Computed values

At the PBEsol level, the (110) surface of zinc-blende GaBi (F-43m) (9.0 Å film) shows a surface energy per unit area of 0.41 J/m2.
According to revPBE, the (110) tetragonal ordered PbS₀.₅Se₀.₅ surface (P4/mmm) (12.2 Å thick) (remark: doubtful: it includes the strain energy of another functional's geometry) has a surface energy per unit area of 0.14 J/m2.
According to PBE, the (100) tetragonal V₂Al₅ surface (P4/mbm) (13.4 Å thick) (remark: doubtful: it includes the strain energy of another functional's geometry) has a surface energy per unit area of 1.95 J/m2.
According to LDA, the (010) orthorhombic CoNiSi₂ surface (Pmc2₁) (17.5 Å thick) (remark: doubtful: it includes the strain energy of another functional's geometry) has a surface energy per unit area of 3.43 J/m2.
At the WC level, the (100) surface of BaCu2PAs (I4mm) (4.1 Å film) (remark: doubtful: it includes the strain energy of another functional's geometry) shows a surface energy per unit area of 0.79 J/m2.
At the LDA level, the (001) surface of MnGe (P213) (7.0 Å film) (remark: doubtful: it includes the strain energy of another functional's geometry) shows a surface energy per unit area of 1.89 J/m2.
According to r2SCAN, the (100) tetragonal Ga₂AlSbAs₂ surface (I4̄m2) (4.1 Å thick) has a surface energy per unit area of 0.55 J/m2.
At the PET-OMAD-S (machine-learned potential) level, the (100) orthorhombic rubidium trisulfide surface (Cmc2₁) (11.3 Å thick) shows a surface energy per unit area of 0.22 J/m2.
At the PBEsol level, the (001) surface of Fe3Co2 (I4/mmm) (21.1 Å film) shows a surface energy per unit area of 2.95 J/m2.
According to PBE+D3(BJ), the (100) orthorhombic Mg₃SSeTe surface (Imm2) (8.5 Å thick) (remark: doubtful: it includes the strain energy of another functional's geometry) has a surface energy per unit area of 0.61 J/m2.
At the LDA level, the (112̄0) trigonal ordered Cd₀.₅Zn₀.₅Te surface (P3m1) (8.8 Å thick) shows a surface energy per unit area of 0.30 J/m2.
According to MACE-MPA-0 (machine-learned potential), the (111) L12 TaCo₃ surface (Pm3̄m) (8.3 Å thick) has a surface energy per unit area of 2.53 J/m2.
At the LDA+U level, the (001) surface of TiO2-II (Pbcn) (9.8 Å film) (remark: doubtful: it includes the strain energy of another functional's geometry) shows a surface energy per unit area of 1.61 J/m2. In the lab, TiO2 (rutile, P42/mnm) shows a mean surface energy of 2.2 J/m² (calorimetry).
According to r2SCAN, the (111) Cu3Au-type TiPt₃ surface (9.0 Å thick) has a surface energy per unit area of 1.87 J/m2.
At the PW91 level, the (110) surface of Ni2GeSi (Pmm2) (11.4 Å film) (remark: doubtful: it includes the strain energy of another functional's geometry) shows a surface energy per unit area of 0.69 J/m2.
According to MACE-MPA-0 (machine-learned potential), the (112̄0) trigonal Cd₂AsCl surface (P3m1) (6.7 Å thick) has a surface energy per unit area of 0.11 J/m2.